Computed values

(001) monoclinic Rb3BP2 surface (C2/c, monoclinic), Rb termination above P | r²SCAN+rVV10 | calculated gap at face 1.56 eV
monoclinic LiSO3Cl (C2/m, monoclinic) | r²SCAN+rVV10 | nearest neighbours (S–O) 1.44 Å | nearest neighbours (Li–O) 1.89 Å | nearest neighbours (S–Cl) 2.04 Å
HfO2 (Pca21), In on Hf's site | r²SCAN with HSE06 band edges (remark: further charges may be stable) | emission width at 300 K (electron capture at charge 0) 0.64 eV
(110) monoclinic ordered In1.75Ga0.25O3 surface (C2/c, monoclinic), In termination above 3 O, from the bulk band edges | HSE06 | ionization potential 7.41 eV
Ga4As3P (P-43m), C on As's site | HSE06 | transition level above valence band (0/-1) 0.04 eV | transition level below conduction band (0/-1) 1.63 eV
(110) L12 Ni3Ge surface, half a plane of NiGe termination above 2 Ni | r²SCAN | surface energy 2.15 J/m2
Ca5(BO3)3F (Cm), B vacancy, site 2a at 0.35 0 0.68 | r²SCAN with HSE06 band edges | emission width at 300 K (hole capture at charge -2) 0.96 eV
rhombohedral ordered PbZr0.5Ti0.5O3 (R3m, rhombohedral), Mo_Ti defect | r²SCAN with HSE06 band edges | transition level above valence band (+2/+1) 2.36 eV | transition level below conduction band (+2/+1) 1.53 eV | transition level above valence band (+1/0) 2.63 eV | transition level below conduction band (+1/0) 1.25 eV | transition level above valence band (0/-1) 2.81 eV | transition level below conduction band (0/-1) 1.07 eV
monoclinic Ba2B4Se13 (P2_1/c, monoclinic), P_Se defect, Wyckoff position 4e at (0.04, 0.15, 0.84) | HSE06 | transition level above valence band (+1/0) 0.18 eV | transition level below conduction band (+1/0) 2.07 eV | transition level above valence band (0/-1) 0.78 eV | transition level below conduction band (0/-1) 1.47 eV
monoclinic Ga10PdSr3O20 (C2/m, monoclinic), Ga–Pd antisite pair, charge: 0 | r²SCAN | energy to exchange two nearby atoms 0.46 eV
2H-CuYO2, Mg_Cu defect | HSE06 | transition level above valence band (+1/0) 2.55 eV | transition level below conduction band (+1/0) 1.39 eV | transition level above valence band (0/-1) 2.66 eV | transition level below conduction band (0/-1) 1.29 eV | transition level above valence band (-1/-3) 3.54 eV | transition level below conduction band (-1/-3) 0.41 eV
KOH (P21/c), (001) surface, ending in H over O | r²SCAN | filled surface states above valence top 0.10 eV | empty surface states below conduction bottom 0.71 eV | tensile surface stress averaged over directions 0.3 N/m
monoclinic InTm2Na3Se6 (C2/m, monoclinic), Mn_In defect | r²SCAN+rVV10 with HSE06 band edges | unpaired electrons (charge +1) 3 | unpaired electrons (charge 0) 4 | unpaired electrons (charge -1) 5
(111) B2 InPd surface, Pd termination above In and, on the other side, In termination above Pd | r²SCAN | mean surface energy 1.07 J/m² | mean tensile surface stress averaged over directions 2.1 N/m
(10-12) hexagonal WCr2Ba3O9 surface (P6_3/mmc, hexagonal), Ba (out of BaO2) termination above half a plane of Ba, 2 O (out of BaO2), Cr, 2 O, O, Ba, Cr2W2O8, Ba, O, 2 O, Cr and BaO2 | r²SCAN+U | outer atoms move out from slab middle (Ba) -0.26 Å
LaZn2GaAl (Imm2), (011) surface, ending in La over Al | r²SCAN | work function 2.29 eV